Relaxed structures from a DFT study of these cases:
- Sb on Si's site with added H near the interface of nitrided SiO2 on the polar faces of 4H-SiC
- Sb on Si's site near the interface of nitrided SiO2 on the polar faces of 4H-SiC

They can include metastable forms and reference structures, such as a clean host or a free molecule. Learned potentials proposed many of the starting structures, and made any amorphous part.

A periodic cell (C83H4N13O62SbSi121, charge -2), relaxed in r2SCAN:
284
Lattice="11.0972 0 0 -0.4268 11.089 0 -0.4669 -0.38 26.8402" pbc="T T T"
C 7.975 0.702 0.54
C 2.009 2.07 0.694
C 6.313 6.517 0.729
C 3.259 7.29 0.663
C 0.184 7.945 0.66
C 10.108 2.943 0.796
N 4.984 1.382 0.92
C 1.193 5.06 0.863
N 8.352 8.787 0.882
N 5.383 9.572 0.864
N 2.426 10.256 0.938
N 10.523 10.973 0.896
N 7.072 3.611 0.97
N 4.171 4.287 0.967
N 9.223 5.821 1.002
Si 9.71 1.139 1.311
Si 6.662 1.904 1.345
Si 4.999 7.854 1.262
Si 1.969 8.552 1.315
Si 10.025 9.287 1.288
Si 7.083 10.01 1.252
Si 1.556 0.334 1.352
Si 3.734 2.593 1.359
Si 0.743 3.335 1.424
Si 8.755 4.136 1.432
Si 5.819 4.782 1.429
Si 2.921 5.52 1.418
Si 8.022 7.074 1.391
Si 4.115 10.762 1.359
Si -0.184 6.251 1.453
C 1.553 0.385 3.246
C 9.661 1.137 3.216
C 6.686 1.858 3.239
C 4.965 7.773 3.186
C 1.965 8.498 3.22
C 10.102 9.24 3.207
C 7.105 10.03 3.181
C 4.115 10.737 3.246
C 3.685 2.594 3.257
C 0.721 3.335 3.293
C 8.806 4.089 3.299
C 5.83 4.832 3.297
C 2.856 5.566 3.289
C -0.145 6.289 3.308
C 7.953 7.056 3.27
Si 8.813 10.49 3.849
Si 6.251 0.141 3.877
Si 3.259 0.873 3.897
Si 0.276 1.608 3.895
Si 8.382 2.355 3.894
Si 5.398 3.092 3.899
Si 2.427 3.833 3.919
Si 10.522 4.564 3.927
Si 7.531 5.328 3.925
Si 4.554 6.065 3.906
Si 1.564 6.787 3.908
Si 9.665 7.537 3.905
Si 6.672 8.296 3.855
Si 3.684 9.007 3.859
Si 0.698 9.744 3.875
C 6.248 0.137 5.773
C 3.259 0.876 5.793
C 0.272 1.611 5.789
C 8.381 2.353 5.785
C 5.397 3.095 5.786
C 2.416 3.837 5.802
C 10.521 4.57 5.806
C 7.53 5.322 5.805
C 4.545 6.064 5.794
C 1.558 6.79 5.798
C 9.663 7.534 5.792
C 6.666 8.28 5.761
C 3.683 9.004 5.766
C 0.7 9.744 5.778
C 8.809 10.484 5.755
Si 1.553 0.379 6.428
Si 9.659 1.118 6.411
Si 6.671 1.86 6.414
Si 3.693 2.603 6.427
Si 0.705 3.34 6.43
Si 8.808 4.082 6.426
Si 5.82 4.827 6.425
Si 2.84 5.562 6.437
Si -0.152 6.301 6.431
Si 7.95 7.05 6.422
Si 4.966 7.784 6.421
Si 1.98 8.513 6.424
Si 10.088 9.257 6.413
Si 7.1 9.995 6.405
Si 4.114 10.73 6.414
C 1.553 0.379 8.326
C 9.653 1.118 8.291
C 6.66 1.863 8.291
C 3.69 2.607 8.305
C 0.703 3.344 8.305
C 8.804 4.083 8.298
C 5.815 4.826 8.304
C 2.836 5.558 8.319
C -0.155 6.304 8.308
C 7.951 7.047 8.307
C 4.963 7.777 8.309
C 1.976 8.511 8.31
C 10.085 9.258 8.298
C 7.096 9.989 8.292
C 4.112 10.729 8.303
Si 10.932 -0.113 8.938
Si 7.933 0.629 8.925
Si 1.987 2.116 8.944
Si 10.089 2.849 8.931
Si 7.091 3.59 8.932
Si 9.236 5.811 8.948
Si 4.953 1.369 8.952
Si 4.118 4.329 8.97
Si 1.124 5.075 8.966
Si 6.246 6.547 8.956
Si 3.257 7.279 8.968
Si 0.264 8.028 8.963
Si 8.381 8.769 8.954
Si 5.39 9.495 8.954
Si 2.412 10.226 8.959
C 10.82 -0.138 10.824
C 7.896 0.628 10.796
C 4.933 1.368 10.842
C 2.014 2.225 10.812
C 10.083 2.842 10.794
C 7.086 3.59 10.801
C 1.121 5.09 10.844
C 9.236 5.812 10.832
C 6.254 6.546 10.848
C 8.375 8.765 10.848
C 5.395 9.478 10.847
C 2.472 10.155 10.837
C 4.136 4.339 10.868
C 3.259 7.261 10.859
C 0.251 8.036 10.853
Si 9.582 1.141 11.419
Si 6.639 1.875 11.444
Si 8.805 4.072 11.423
Si 3.697 2.638 11.532
Si 0.677 3.368 11.509
Si 5.847 4.827 11.497
Si 2.831 5.545 11.518
Si -0.16 6.3 11.517
Si 7.963 7.043 11.48
Si 4.962 7.75 11.508
Si 1.963 8.466 11.513
Si 10.064 9.243 11.533
Si 7.085 9.993 11.473
Si 4.139 10.719 11.498
Sb 1.52 0.422 11.759
C 9.529 1.102 13.243
C 6.637 1.884 13.303
C 0.749 3.385 13.282
C 8.79 4.062 13.263
C 3.673 2.618 13.43
C 5.884 4.84 13.409
C 2.864 5.548 13.398
C -0.169 6.328 13.406
C 7.986 7.067 13.353
C 4.962 7.736 13.414
C 1.944 8.462 13.382
C 7.077 9.991 13.352
C 4.131 10.718 13.384
C 10.095 9.313 13.452
H 10.53 1.36 13.619
C 1.632 0.301 13.803
Si 8.355 2.375 13.899
Si 10.516 4.514 13.894
Si 3.656 8.98 13.939
Si 6.24 0.157 13.966
Si 5.406 3.128 14.006
Si 7.644 5.331 13.955
Si 9.681 7.591 14.045
Si 6.675 8.266 13.994
Si 8.758 10.531 13.963
Si 3.311 0.883 14.123
Si 2.33 3.86 14.07
Si 4.548 5.993 14.056
Si 1.564 6.731 14.057
Si 0.712 9.691 14.236
Si 0.225 2.853 15.265
O 8.301 2.227 15.534
O 8.063 5.38 15.546
H 6.688 8.269 15.476
O 3.479 8.904 15.55
O 8.539 10.753 15.588
N 6.315 0.406 15.713
O 3.682 0.978 15.729
O 4.579 5.703 15.698
N 5.396 3.115 15.767
N 1.671 6.738 15.814
N 9.641 7.642 15.775
C 1.748 3.898 15.893
N 0.765 9.297 15.972
Si 7.939 0.782 16.188
Si 5.109 1.48 16.335
Si 2.169 8.312 16.339
H 2.316 3.231 16.535
Si 9.165 6.155 16.485
Si 5.044 4.515 16.731
O 10.49 5.292 16.816
Si 1.072 5.403 16.829
Si -0.508 8.548 16.933
O 6.177 5.193 17.669
O 7.974 0.938 17.768
O 8.348 6.626 17.777
O 2.781 8.328 17.812
O 4.02 3.963 17.901
O 9.731 9.604 17.859
O 5.009 1.547 17.958
O 0.097 7.608 18.09
O 1.359 5.532 18.467
Si 6.958 6.325 18.499
O 6.109 7.706 18.635
O 0.406 0.56 18.749
Si 4.076 2.608 18.785
O 2.595 1.992 18.96
Si 10.079 10.439 19.184
Si 7.723 0.436 19.269
Si 2.623 8.844 19.314
O 2.244 10.426 19.309
O 6.174 10.353 19.312
Si 1.829 0.698 19.507
Si 0.612 6.586 19.551
Si 5.678 8.845 19.699
O 9.131 -0.113 19.798
O 7.405 5.764 19.944
O 10.091 6.213 19.924
O 4.1 8.806 19.976
O 1.59 7.871 20.051
O 7.447 1.757 20.16
O 4.682 2.818 20.259
O -0.331 9.775 20.543
Si 8.844 5.537 20.674
O 8.968 3.907 20.868
O 1.49 0.821 21.111
O 6.371 8.442 21.104
O 1.045 5.834 21.171
Si 7.974 2.729 21.353
Si 5.188 2.595 21.764
Si 0.261 10.656 21.783
O 6.601 3.364 21.965
O 5.484 1.038 22.138
O 8.602 6.166 22.156
O 7.653 10.447 22.165
O 8.719 1.857 22.51
Si 6.679 9.204 22.473
O 10.59 0.052 22.747
Si 1.258 5.848 22.736
O 4.045 3.047 22.793
O 1.298 9.905 22.783
Si 9.04 0.346 22.992
O 5.354 9.775 23.202
O 1.874 4.422 23.25
Si 7.757 6.608 23.433
O 2.311 6.945 23.369
Si 5.315 0.196 23.503
O 7.398 8.175 23.451
O 6.387 5.751 23.627
O -0.066 6.097 23.68
O 3.763 0.19 23.882
Si 3.139 3.721 23.928
Si 2.051 10.354 24.145
O 8.688 0.039 24.571
O 4.146 4.737 24.702
O 4.547 7.344 24.667
Si 2.936 7.505 24.733
O 6.169 0.816 24.759
Si 5.269 5.895 24.777
O 8.649 6.477 24.759
O 2.523 9.042 24.941
O 2.537 2.651 25.002
Si 10.159 6.037 25.025
O 1.538 0.164 25.101
O -0.106 2.119 25.202
O 8.239 2.383 25.354
Si 7.621 0.857 25.494
O 10.008 4.462 25.457
Si 1.402 1.683 25.644
Si 9.712 2.915 25.813
O 2.498 6.685 26.089
O -0.307 7.143 26.088
O 6.085 5.864 26.176
H 0.772 4.684 26.614

A periodic cell (C83H4N13O62SbSi121, charge -1, net moment 1 μB), relaxed in r2SCAN:
284
Lattice="11.0972 0 0 -0.4268 11.089 0 -0.4669 -0.38 26.8402" pbc="T T T"
C 7.983 0.697 0.542
C 2.018 2.054 0.714
C 3.276 7.283 0.692
C 0.199 7.942 0.683
C 10.122 2.934 0.795
C 6.333 6.511 0.751
N 4.995 1.374 0.919
C 1.206 5.052 0.863
N 8.366 8.78 0.884
N 5.395 9.563 0.862
N 2.438 10.245 0.939
N 10.534 10.966 0.897
N 7.085 3.604 0.965
N 4.182 4.28 0.971
N 9.24 5.819 1.001
Si 9.721 1.131 1.312
Si 6.671 1.899 1.346
Si 5.017 7.848 1.276
Si 1.982 8.546 1.332
Si 10.036 9.283 1.297
Si 7.095 10.003 1.252
Si 1.566 0.32 1.363
Si 3.747 2.584 1.364
Si 0.754 3.327 1.428
Si 8.767 4.131 1.429
Si 5.832 4.773 1.434
Si 2.933 5.51 1.427
Si 8.04 7.07 1.403
Si 4.127 10.754 1.36
Si -0.169 6.244 1.464
C 1.564 0.376 3.249
C 9.673 1.131 3.213
C 6.697 1.853 3.235
C 4.981 7.767 3.19
C 1.978 8.493 3.227
C 10.114 9.235 3.21
C 7.117 10.024 3.178
C 4.128 10.73 3.244
C 3.698 2.587 3.256
C 0.732 3.329 3.293
C 8.819 4.084 3.293
C 5.843 4.825 3.298
C 2.868 5.559 3.291
C -0.132 6.282 3.313
C 7.969 7.051 3.275
Si 8.825 10.485 3.846
Si 6.263 0.136 3.871
Si 3.272 0.866 3.894
Si 0.288 1.601 3.892
Si 8.394 2.35 3.888
Si 5.41 3.086 3.896
Si 2.439 3.825 3.917
Si 10.534 4.557 3.925
Si 7.545 5.322 3.921
Si 4.567 6.058 3.905
Si 1.577 6.781 3.909
Si 9.679 7.532 3.906
Si 6.686 8.292 3.854
Si 3.697 9.001 3.859
Si 0.709 9.738 3.877
C 8.822 10.481 5.749
C 6.261 0.133 5.765
C 3.272 0.87 5.787
C 0.285 1.607 5.784
C 8.394 2.35 5.776
C 5.41 3.09 5.78
C 2.428 3.831 5.798
C 10.532 4.566 5.801
C 7.543 5.317 5.799
C 4.558 6.058 5.79
C 1.571 6.785 5.794
C 9.676 7.53 5.789
C 6.68 8.276 5.756
C 3.696 8.999 5.761
C 0.713 9.739 5.775
Si 1.567 0.374 6.417
Si 9.671 1.115 6.399
Si 6.685 1.856 6.402
Si 3.706 2.598 6.417
Si 0.717 3.336 6.42
Si 8.82 4.077 6.416
Si 5.833 4.821 6.415
Si 2.853 5.557 6.428
Si -0.139 6.297 6.423
Si 7.963 7.044 6.412
Si 4.978 7.779 6.411
Si 1.992 8.508 6.415
Si 10.1 9.253 6.404
Si 7.112 9.992 6.394
Si 4.128 10.724 6.402
C 1.568 0.377 8.314
C 9.665 1.117 8.277
C 6.676 1.86 8.278
C 3.705 2.603 8.293
C 0.714 3.343 8.294
C 8.816 4.08 8.289
C 5.828 4.821 8.292
C 2.848 5.554 8.308
C -0.144 6.301 8.3
C 7.963 7.042 8.297
C 4.975 7.773 8.296
C 1.989 8.506 8.3
C 10.098 9.255 8.287
C 7.108 9.987 8.279
C 4.126 10.722 8.288
Si -0.154 -0.112 8.914
Si 7.947 0.626 8.909
Si 4.971 1.361 8.929
Si 1.999 2.118 8.921
Si 10.099 2.847 8.916
Si 7.104 3.587 8.919
Si 9.249 5.807 8.934
Si 6.255 6.543 8.937
Si 0.277 8.024 8.947
Si 8.392 8.767 8.931
Si 5.404 9.49 8.937
Si 2.426 10.221 8.939
Si 4.13 4.327 8.951
Si 1.137 5.074 8.952
Si 3.27 7.275 8.952
C 10.831 -0.132 10.795
C 7.912 0.626 10.782
C 4.956 1.357 10.812
C 2.03 2.232 10.789
C 10.094 2.845 10.782
C 7.1 3.588 10.793
C 4.147 4.339 10.845
C 1.133 5.092 10.832
C 9.248 5.809 10.821
C 6.26 6.542 10.827
C 3.272 7.258 10.842
C 0.265 8.033 10.842
C 8.385 8.765 10.82
C 5.409 9.472 10.83
C 2.489 10.146 10.819
Si 9.595 1.143 11.401
Si 6.656 1.871 11.428
Si 8.815 4.07 11.414
Si 7.966 7.043 11.439
Si 7.098 9.991 11.449
Si 3.728 2.628 11.485
Si 0.689 3.369 11.483
Si 5.853 4.824 11.473
Si 2.846 5.546 11.502
Si -0.147 6.3 11.5
Si 4.972 7.746 11.491
Si 1.98 8.456 11.498
Si 10.073 9.249 11.486
Si 4.157 10.713 11.474
Sb 1.542 0.422 11.7
C 9.546 1.107 13.231
C 6.659 1.879 13.291
C 0.754 3.394 13.258
C 8.802 4.065 13.273
C 7.982 7.068 13.302
C 7.089 9.99 13.331
C 3.72 2.597 13.357
C 5.887 4.836 13.383
C 2.879 5.544 13.386
C -0.165 6.325 13.412
C 4.969 7.733 13.405
C 1.959 8.445 13.376
C 10.105 9.324 13.39
C 4.143 10.711 13.359
H 10.553 1.359 13.593
C 1.643 0.323 13.739
Si 6.251 0.153 13.943
Si 8.37 2.368 13.896
Si 10.531 4.515 13.876
Si 7.627 5.34 13.912
Si 3.671 8.981 13.925
Si 8.769 10.533 13.929
Si 5.422 3.12 13.98
Si 2.393 3.814 13.996
Si 4.56 5.987 14.045
Si 9.665 7.608 13.959
Si 6.681 8.267 13.966
Si 3.327 0.888 14.08
Si 1.571 6.7 14.073
Si 0.728 9.717 14.134
Si 0.339 2.88 15.252
H 6.7 8.262 15.448
O 8.333 2.204 15.535
O 7.961 5.444 15.525
O 3.49 8.931 15.551
O 8.567 10.736 15.569
N 6.327 0.394 15.691
O 3.701 0.952 15.686
N 5.406 3.107 15.75
C 1.869 3.711 15.704
O 4.593 5.696 15.692
N 9.528 7.747 15.68
N 1.649 6.779 15.85
N 0.75 9.384 15.869
Si 7.947 0.757 16.173
Si 5.111 1.468 16.306
Si 2.149 8.401 16.302
Si 9.004 6.291 16.434
H 2.331 3.732 16.673
Si 5.048 4.501 16.72
Si -0.587 8.71 16.732
O 10.338 5.41 16.796
Si 0.655 6.162 17.155
O 6.173 5.179 17.69
O 8.237 6.793 17.744
O 0.083 7.611 17.735
O 7.957 0.87 17.76
O 2.651 8.375 17.824
O 4.992 1.524 17.933
O 4.02 3.946 17.898
O 9.785 9.624 17.862
Si 6.899 6.355 18.509
O 1.21 5.607 18.615
O 5.967 7.672 18.692
O 0.309 0.63 18.821
Si 4.059 2.577 18.767
O 2.574 1.964 18.955
Si 10.036 10.452 19.215
Si 7.653 0.386 19.257
Si 2.5 8.829 19.347
O 6.061 10.339 19.319
O 2.093 10.394 19.352
Si 1.759 0.722 19.542
Si 5.558 8.839 19.735
O 9.033 -0.234 19.791
O 7.455 5.813 19.926
Si 0.71 6.359 19.997
O 3.972 8.783 20.011
O 7.429 1.726 20.137
O 10.165 6.208 20.111
O 1.464 7.817 20.094
O 4.645 2.782 20.252
O -0.361 9.795 20.567
Si 8.825 5.516 20.732
O 8.944 3.886 20.853
O 6.256 8.448 21.138
O 1.456 0.848 21.151
Si 7.942 2.701 21.333
O 1.202 5.641 21.381
Si 5.157 2.598 21.761
Si 0.235 10.67 21.815
O 6.576 3.368 21.922
O 5.465 1.053 22.166
O 8.583 6.118 22.209
O 7.622 10.421 22.165
O 8.68 1.834 22.494
Si 6.63 9.2 22.497
O 10.556 0.05 22.771
O 4.019 3.097 22.783
O 1.28 9.9 22.794
Si 8.999 0.327 22.998
Si 1.303 5.771 22.979
O 5.333 9.791 23.257
O 2.354 6.912 23.438
O 7.36 8.153 23.445
Si 5.296 0.217 23.538
O 1.849 4.363 23.534
Si 7.738 6.596 23.475
O 6.393 5.707 23.656
O -0.085 6.111 23.73
O 3.736 0.209 23.878
Si 3.196 3.655 24.042
Si 2.043 10.35 24.154
O 8.645 0.014 24.569
O 4.587 7.316 24.702
O 6.149 0.85 24.783
O 4.201 4.682 24.788
Si 5.3 5.863 24.826
O 8.638 6.51 24.796
Si 2.987 7.514 24.787
O 2.566 9.048 24.934
O 1.513 0.128 25.119
O 2.647 2.533 25.074
Si 10.131 6.04 25.085
O -0.056 2.149 25.205
O 8.267 2.365 25.344
Si 7.612 0.856 25.51
O 9.988 4.459 25.459
Si 1.422 1.647 25.679
Si 9.733 2.903 25.818
O 2.516 6.692 26.115
O -0.296 7.141 26.112
O 6.138 5.863 26.202
H 0.785 4.676 26.614

A periodic cell (C83H4N13O62SbSi121, charge -1, net moment 1 μB), relaxed in r2SCAN:
284
Lattice="11.0972 0 0 -0.4268 11.089 0 -0.4669 -0.38 26.8402" pbc="T T T"
C 7.977 0.702 0.534
C 2.01 2.06 0.711
C 3.27 7.289 0.688
C 0.194 7.949 0.681
C 10.116 2.941 0.791
C 6.327 6.519 0.75
N 4.988 1.38 0.912
C 1.2 5.059 0.859
N 8.359 8.786 0.878
N 5.389 9.568 0.857
N 2.431 10.251 0.934
N 10.528 10.971 0.891
N 7.078 3.612 0.959
N 4.176 4.286 0.966
N 9.234 5.826 0.997
Si 7.089 10.008 1.247
Si 9.715 1.136 1.306
Si 6.665 1.905 1.339
Si 5.011 7.855 1.275
Si 1.976 8.552 1.328
Si 10.03 9.289 1.292
Si 1.559 0.325 1.358
Si 3.74 2.59 1.359
Si 0.748 3.334 1.425
Si 8.76 4.139 1.424
Si 5.825 4.78 1.43
Si 2.927 5.516 1.424
Si 8.034 7.077 1.401
Si 4.121 10.76 1.354
Si -0.175 6.251 1.461
C 1.557 0.381 3.243
C 9.665 1.137 3.206
C 6.69 1.86 3.228
C 4.973 7.774 3.188
C 1.972 8.498 3.223
C 10.106 9.24 3.204
C 7.11 10.03 3.172
C 4.121 10.736 3.238
C 3.691 2.594 3.252
C 0.725 3.336 3.289
C 8.812 4.091 3.288
C 5.835 4.832 3.294
C 2.861 5.565 3.288
C -0.139 6.288 3.309
C 7.962 7.058 3.272
Si 8.817 10.491 3.84
Si 6.257 0.143 3.864
Si 3.265 0.873 3.887
Si 0.28 1.608 3.885
Si 8.386 2.357 3.881
Si 5.403 3.093 3.891
Si 2.432 3.832 3.914
Si 10.526 4.564 3.921
Si 7.537 5.329 3.919
Si 4.559 6.065 3.904
Si 1.57 6.786 3.905
Si 9.672 7.537 3.902
Si 6.679 8.298 3.852
Si 3.69 9.008 3.856
Si 0.702 9.743 3.871
C 8.813 10.486 5.742
C 6.255 0.14 5.757
C 3.265 0.877 5.777
C 0.277 1.613 5.774
C 8.384 2.358 5.768
C 5.402 3.098 5.775
C 2.42 3.837 5.795
C 10.523 4.572 5.797
C 7.534 5.324 5.797
C 4.549 6.065 5.79
C 1.562 6.789 5.79
C 9.668 7.532 5.784
C 6.67 8.282 5.755
C 3.688 9.006 5.757
C 0.705 9.744 5.766
Si 1.559 0.381 6.406
Si 9.661 1.124 6.387
Si 6.677 1.865 6.397
Si 3.699 2.603 6.412
Si 0.707 3.341 6.413
Si 8.811 4.084 6.412
Si 5.824 4.827 6.415
Si 2.843 5.563 6.429
Si -0.147 6.301 6.421
Si 7.955 7.051 6.41
Si 4.968 7.787 6.411
Si 1.983 8.513 6.408
Si 10.093 9.256 6.394
Si 7.104 9.998 6.389
Si 4.123 10.734 6.394
C 1.56 0.382 8.297
C 9.653 1.127 8.261
C 6.666 1.87 8.274
C 3.698 2.609 8.288
C 0.703 3.347 8.287
C 8.806 4.089 8.286
C 5.817 4.829 8.295
C 2.836 5.56 8.314
C -0.151 6.304 8.303
C 7.952 7.05 8.297
C 4.962 7.781 8.3
C 1.979 8.51 8.289
C 10.089 9.255 8.271
C 7.098 9.992 8.276
C 4.123 10.734 8.276
Si 10.931 -0.109 8.89
Si 7.936 0.633 8.897
Si 4.962 1.369 8.925
Si 1.991 2.12 8.913
Si 10.089 2.852 8.902
Si 7.096 3.595 8.918
Si 9.238 5.814 8.932
Si 6.244 6.552 8.938
Si 0.27 8.034 8.938
Si 8.386 8.776 8.929
Si 5.391 9.5 8.937
Si 2.424 10.225 8.92
Si 4.118 4.331 8.955
Si 1.127 5.072 8.954
Si 3.256 7.284 8.957
C 10.807 -0.131 10.744
C 7.89 0.632 10.769
C 4.947 1.366 10.814
C 2.023 2.233 10.773
C 10.083 2.846 10.773
C 7.095 3.599 10.797
C 1.119 5.085 10.848
C 9.239 5.817 10.82
C 6.248 6.554 10.83
C 0.26 8.046 10.835
C 8.379 8.772 10.825
C 5.398 9.482 10.838
C 2.508 10.137 10.778
C 4.135 4.344 10.854
C 3.253 7.264 10.858
Si 9.582 1.132 11.356
Si 6.646 1.881 11.424
Si 8.816 4.078 11.416
Si 7.958 7.053 11.438
Si 7.087 9.997 11.444
Si 3.714 2.628 11.492
Si 0.681 3.348 11.462
Si 5.842 4.836 11.47
Si 2.833 5.551 11.508
Si -0.154 6.314 11.489
Si 4.957 7.758 11.494
Si 1.968 8.487 11.497
Si 10.075 9.27 11.478
Si 4.141 10.726 11.475
Sb 1.543 0.393 11.704
C 9.503 1.088 13.184
C 6.654 1.896 13.295
C 0.729 3.331 13.284
C 8.818 4.073 13.283
C 7.978 7.079 13.306
C 7.065 9.997 13.333
C 3.721 2.624 13.371
C 5.88 4.857 13.379
C 2.851 5.573 13.406
C -0.16 6.337 13.387
C 4.949 7.75 13.414
C 1.931 8.543 13.396
C 10.111 9.348 13.406
C 4.105 10.741 13.387
H 10.503 1.351 13.525
Si 8.371 2.375 13.877
Si 10.559 4.528 13.904
Si 7.625 5.345 13.91
Si 8.751 10.523 13.914
Si 6.248 0.176 13.957
Si 5.426 3.146 13.982
Si 2.381 3.84 14.031
Si 4.549 6.004 14.05
Si 9.666 7.614 13.961
Si 6.668 8.273 13.969
Si 3.655 9.006 13.95
Si 1.544 6.747 14.077
C 1.562 0.515 14.225
Si 3.352 0.939 14.187
Si 0.694 9.799 14.245
Si 0.788 2.143 14.885
O 8.449 2.208 15.518
O 7.931 5.428 15.529
H 6.694 8.271 15.452
O 3.467 8.916 15.576
O 8.621 10.732 15.56
N 6.407 0.428 15.701
C 1.822 3.401 15.675
O 4.576 5.707 15.696
N 9.526 7.708 15.686
O 3.828 0.981 15.763
N 5.471 3.147 15.754
N 1.629 6.743 15.859
N 0.727 9.329 15.944
Si 8.029 0.772 16.17
Si 5.23 1.519 16.348
Si 2.138 8.358 16.332
Si 9.011 6.239 16.425
H 2.301 3.296 16.631
Si 5.05 4.522 16.726
O 10.343 5.345 16.773
Si -0.615 8.654 16.777
Si 0.639 6.116 17.169
O 6.153 5.199 17.715
O 8.03 0.893 17.758
O 8.274 6.736 17.754
O 0.048 7.546 17.773
O 2.656 8.296 17.846
O 4.002 3.943 17.872
O 9.745 9.572 17.898
O 5.121 1.591 17.975
Si 6.918 6.36 18.517
O 1.207 5.566 18.625
O 6.023 7.704 18.665
O 0.358 0.574 18.774
Si 4.096 2.593 18.768
O 2.639 1.903 18.918
Si 10.05 10.437 19.219
Si 7.688 0.414 19.253
O 6.102 10.357 19.306
Si 2.531 8.786 19.36
O 2.126 10.348 19.351
Si 1.799 0.681 19.514
Si 5.601 8.854 19.72
O 9.072 -0.18 19.808
O 7.453 5.827 19.945
Si 0.716 6.335 20.005
O 4.016 8.767 19.998
O 7.433 1.75 20.13
O 10.171 6.21 20.126
O 1.493 7.784 20.113
O 4.631 2.842 20.264
O -0.349 9.782 20.569
Si 8.827 5.527 20.746
O 8.946 3.898 20.863
O 1.475 0.836 21.117
O 6.3 8.458 21.119
Si 7.943 2.713 21.338
O 1.201 5.613 21.389
Si 5.153 2.622 21.766
Si 0.248 10.674 21.805
O 6.578 3.379 21.931
O 5.453 1.069 22.148
O 8.585 6.133 22.22
O 7.639 10.427 22.168
O 8.681 1.842 22.494
Si 6.642 9.209 22.488
O 10.572 0.073 22.754
O 4.019 3.111 22.795
O 1.289 9.909 22.789
Si 9.014 0.339 22.996
Si 1.299 5.768 22.985
O 5.328 9.8 23.216
O 2.348 6.916 23.433
Si 5.297 0.224 23.517
Si 7.734 6.607 23.483
O 7.349 8.163 23.454
O 1.844 4.368 23.558
O 6.392 5.713 23.657
O -0.091 6.118 23.728
O 3.741 0.216 23.875
Si 3.196 3.662 24.058
Si 2.047 10.359 24.153
O 8.665 0.024 24.567
O 4.583 7.324 24.692
O 6.161 0.845 24.759
O 4.202 4.69 24.8
Si 5.298 5.872 24.826
O 8.635 6.524 24.803
Si 2.984 7.52 24.783
O 2.567 9.055 24.93
O 1.512 0.136 25.113
O 2.651 2.533 25.082
Si 10.127 6.047 25.085
O -0.058 2.157 25.201
O 8.264 2.371 25.338
Si 7.617 0.859 25.501
O 9.981 4.466 25.454
Si 1.419 1.652 25.679
Si 9.73 2.91 25.814
O 2.514 6.698 26.11
O -0.296 7.147 26.109
O 6.137 5.88 26.201
H 0.779 4.683 26.609
